DFT results

[r²SCAN] YTiPt4Al2 [P-6m2, no. 187], constrained to the YScPt4Al2 lattice: average nearest-neighbor distance ⟨d_NN⟩ = 2.655 Å, Ti-site bond length averaged over the 14 nearest neighbours = 3.009 Å
[r²SCAN] Al7As4Sb3 [R3m, no. 160], constrained to the Al7P4Sb3 lattice: average nearest-neighbor distance ⟨d_NN⟩ = 2.467 Å, As-site bond length averaged over the 4 nearest neighbours = 2.455 Å